Computed values

WTa (No. 65), (010) slab, 13.9 Å thick film by PBEsol => work function 4.87 eV
Mn3Sn (P63/mmc), (0001) surface, 4.2 Å film by vdW-DF-C09 => net magnetic moment 1.87 μB/atom